Task: estimate the HSE result for B on C's site next to vanadium (V, which isn't a vacancy) on Si's site in 4H-SiC in P63mc (4H polytype, charge -1, spin 1/2, on the quasi-cubic site of C and the quasi-cubic site of Si, about Cs symmetry, nucleus: C with 3 Si at 1.85 to 1.87 Å and 1 V at 1.97 Å, 1.97 Å from the atom with the most spin) (remark: a mean over unlike nuclei or directions; sensitive to the k-mesh).
Answer: isotropic ¹³C hyperfine coupling constant -19.3 MHz, dipolar part of the ¹³C hyperfine interaction, (A∥ − A_iso)/2 -0.89 MHz, spin density integrated over the atom's Voronoi cell -0.012 electrons, s-projected spin magnetization within the atom's PAW sphere -0.003 electrons and spin-up minus spin-down p occupation in the atom's PAW sphere -0.018 electrons

Q: What does PBEsol on HSE06 geometries give for a Pd_C center in diamond (carbon) (charge -1, spin 3/2, about Td symmetry, nucleus: C with 4 C at 1.54 Å, 4.62 Å from the atom with the most spin, mean of 4 alike)?
A: The isotropic ¹³C hyperfine coupling constant is 2.61 MHz, the dipolar part of the ¹³C hyperfine interaction, (A∥ − A_iso)/2 is 0.12 MHz and the spin density integrated over the atom's Voronoi cell is 0.002 electrons.